r²SCAN predicts that Zn at the Σ9 (114)[1-10] symmetric tilt grain boundary in fcc Cu (0.92 solute atoms per nm²) (remark: this method missed its lab check; a lower structure may exist) has a segregation energy at the most stable site, relative to the most stable site in bulk Cu (negative = bound) of -0.08 eV.